Simulation summary

r2SCAN molecular dynamics run on clean Si(100)-p(2×2) buckled-dimer surface after addition of 5.1 HBr per nm², recoil ejection of H from the surface, H coordinated to 1 Si of the surface and sitting 1.07 Å below the top atom, one run after a 3.932 eV kick straight out along the normal, lateral cell area 1.18 nm², 0 K finished: rise of the H (at 2.04 fs) = 0.53 Å, rise of the H (at 4.53 fs) = 1.05 Å, rise of the H (at 8.01 fs) = 1.52 Å, rise of the H (at 14.46 fs) = 2.01 Å, rise of the H (at 54.9 fs) = 2.51 Å, rise of the H (at 72.96 fs) = 3.03 Å